First-principles data

CdBaTe2 (Pnma, no. 62), non-spin-polarized | r2SCAN+rVV10 | cell volume per atom 36.1 A^3/atom
δ-AlO2H (Pmn2_1, no. 31) | PBE+D3 | crystallographic density Dx 3.50 g/cm³ [measured: density 3.533 g/cm³ (δ)]
V4NF5 (C2, no. 5) | r2SCAN+U | enthalpy of formation -2.08 eV atom⁻¹
CuMg2O2Cl2 (I4/mmm) | r2SCAN | net magnetic moment μ 0.00 μB/atom
Nb2I7Cl (Cc, no. 9) | the learned potential PET-MAD, at its own relaxed structure and not DFT's | volume V after geometry optimisation with a machine-learned force field 39.82 A^3/atom | formation energy ΔEf with structures relaxed and evaluated by a machine-learned interatomic potential -0.648 eV atom⁻¹ | machine-learned force field energy above the hull of competing phases at MLFF-optimised geometries 62 meV/atom
HfNS (P-3m1, no. 164) | r2SCAN | computed Eg (direct) 1.31 eV
W2Ti3B10 (R-3m, no. 166) | PBE | modulus of elasticity in shear 244.8 GPa | E-modulus 568 GPa
BeCuBa3O5 (P2_1/m, no. 11) | r2SCAN (remark: the magnetic order is undecided) | net magnetic moment μ 0.10 μB/atom
SnBaLi2 (Pmmn, no. 59) | PBE | cell volume per atom 28.6 A^3/atom
Na2H3F5 (C2/m, no. 12) | HSE06 | enthalpy of formation -2.19 eV atom⁻¹
Ca3La3Tl2N2 (Cmmm) | PBE | enthalpy of formation -0.77 eV atom⁻¹
IrTe6I3 (R-3c) | HSE06 | computed Eg (direct) 1.34 eV
cubic perovskite UKO3 | r2SCAN | cell volume per atom 15.9 A^3/atom
TiFe2MnO6 (R3, no. 146) | r2SCAN+U | crystallographic density Dx 4.92 g/cm³ | energy relative to the most stable decomposition products 25 meV/atom
Au3Cs3Sb2 (R-3m, no. 166) | r2SCAN+rVV10 | cell volume per atom 35.9 A^3/atom
Pt2K3RbTe4 (Pmm2, no. 25) | an optimally tuned hybrid with spin-orbit coupling | computed band gap Eg 1.84 eV
tetragonal spinel V2MnO4 (I4_1/a, no. 88), start: HSE06 | DFT (HSE06) | HSE06 generalized Kohn–Sham gap underlying the G₀W₀ calculation 2.81 eV
CsTiF4 (P4/mmm) | HSE06 | computed band gap Eg 3.38 eV
Al2ZnZr (P4_2/mmc, no. 131) | r2SCAN | crystallographic density Dx 5.23 g/cm³ | energy relative to the most stable decomposition products -15 meV/atom | cohesive energy 4.10 eV atom⁻¹ | total density of states (TDOS) at EF 0.24 per eV per atom
CuGdKO3 (C2/m, no. 12) | r2SCAN | crystallographic density Dx 5.93 g/cm³ | energy relative to the most stable decomposition products -15 meV/atom | cohesive energy 5.11 eV atom⁻¹
Ba2Mn4GeP3 (P4/mmm) | r2SCAN | largest atom-resolved magnetic moment 3.75 Bohr magnetons | magnetisation μ0M 0.00 T | magnitude of the spin polarisation of the Fermi-level density of states 0.0 % | magnetic energy difference ΔE = E_other − EFM (lowest-energy other order) -357 meV per magnetic atom
NiIr2Si (Pnma, no. 62) | r2SCAN | energy relative to the most stable decomposition products 24 meV/atom | total density of states (TDOS) at EF 0.27 per eV per atom
calcium ferrite-type Al2MgO4 | r2SCAN | computed Eg (direct) 6.24 eV
FeMg2Sb2 (I-42d, no. 122) | r2SCAN | cell volume per atom 27.4 A^3/atom